Calculated properties

* α-Al2O3 in R-3c, Hf on Al's site next to Hf on Al's site, charge 0, spin 1, about Ci symmetry, nucleus: Al with 6 O at 1.84 to 1.99 Å, 3.27 Å from the atom with the most spin, mean of 2 alike: DFT-HSE06 (remark: the ground state is unsure; the isotropic part lacks core polarization) principal ²⁷Al hyperfine value (smallest in size) 12.4 MHz, principal ²⁷Al hyperfine value (middle in size) 12.6 MHz, principal ²⁷Al hyperfine value (largest in size) 13.9 MHz
* aluminium nitride, Pt substituting for Al, charge -1, spin 1, about Cs symmetry, nucleus: Al with 4 N at 1.85 to 1.90 Å, 3.1 Å from the atom with the most spin, mean of 2 alike: DFT-HSE06 (remark: the isotropic part lacks core polarization) principal ²⁷Al hyperfine value (smallest in size) -3.90 MHz, principal ²⁷Al hyperfine value (middle in size) -4.58 MHz, principal ²⁷Al hyperfine value (largest in size) -5.28 MHz